Y<sub>Al</sub>–O<sub>i</sub> in sapphire (Al<sub>2</sub>O<sub>3</sub>) (charge -1, spin 1/2, about C1 symmetry, nucleus: Y with 7 O at 2.09 to 2.30 Å, part of the defect, 3.87 Å from the atom with the most spin) was studied in r²SCAN on HSE06 geometries (remark: this charge is never the stable one; the isotropic part lacks core polarization), where its isotropic HFCC of ⁸⁹Y equals -9.31 MHz and its ⁸⁹Y dipolar hyperfine coupling constant T (A∥ = A<sub>iso</sub> + 2T) equals -2.28 MHz. Within DD-PBE0 on HSE06 geometries, the point defect Al<sub>Y</sub> in C-type O<sub>3</sub>Y<sub>2</sub> (charge +2, spin 1, on the Y site with 6 O at a mean 2.28 Å, about C2 symmetry, nucleus: Y with 6 O at 2.22 to 2.48 Å, 2.34 Å from the atom with the most spin, mean of 2 alike) (remark: the isotropic part lacks core polarization) is found to have an isotropic HFCC of ⁸⁹Y of 2.74 MHz and a ⁸⁹Y dipolar hyperfine coupling constant T (A∥ = A<sub>iso</sub> + 2T) of 0.11 MHz. F<sub>O</sub>–Y<sub>Hf</sub> in o-HfO<sub>2</sub> (Pca2<sub>1</sub>, No. 29) (charge -1, spin 1/2, on the O site with 3 Hf at a mean 2.10 Å, about C1 symmetry, nucleus: Y with 7 O at 2.14 to 2.91 Å and 1 F at 2.36 Å, part of the defect, 3.88 Å from the atom with the most spin) was studied in PBEsol on HSE06 geometries (remark: hardly checked against measurements for such a metal; this charge is never the stable one; the electron may be partly the host's own; the isotropic part lacks core polarization), where its isotropic HFCC of ⁸⁹Y equals -0.30 MHz and its ⁸⁹Y dipolar hyperfine coupling constant T (A∥ = A<sub>iso</sub> + 2T) equals -0.10 MHz. Ga on Hf's site next to Y on Zr's site in HfZrO4 (Pc) (polar orthorhombic phase, Hf and Zr in alternate (001) planes, charge -1, spin 1/2, about C1 symmetry, nucleus: Y with 8 O at 2.13 to 3.05 Å, part of the defect, 2.42 Å from the atom with the most spin) was studied in DD-PBE0 on HSE06 geometries (remark: this charge is never the stable one; the isotropic part lacks core polarization), where its isotropic HFCC of ⁸⁹Y equals 1.34 MHz and its ⁸⁹Y dipolar hyperfine coupling constant T (A∥ = A<sub>iso</sub> + 2T) equals -0.50 MHz. Y<sub>Zr</sub>–Y<sub>Zr</sub> in monoclinic O<sub>2</sub>Zr (P2<sub>1</sub>/c, No. 14) (charge -1, spin 1/2, about C1 symmetry, nucleus: Y with 7 O at 2.18 to 2.32 Å, part of the defect, 2.27 Å from the atom with the most spin) was studied in PBEsol on HSE06 geometries (remark: this charge is never the stable one; the isotropic part lacks core polarization), where its isotropic HFCC of ⁸⁹Y equals 3.57 MHz and its ⁸⁹Y dipolar hyperfine coupling constant T (A∥ = A<sub>iso</sub> + 2T) equals -0.07 MHz.